Simulation summary

B2GP-PLYP-D3(BJ)//ωB97X-D3(BJ) predicts that the gas-phase dissociative ionization e⁻ + RhCl2(NH2) → RhCl(NH2) + Cl⁺ + 2 e⁻ (remark: not checked against measurements; a ground state's spin is unsure) has a thermochemical threshold E_th(0 K) of 15.90 eV.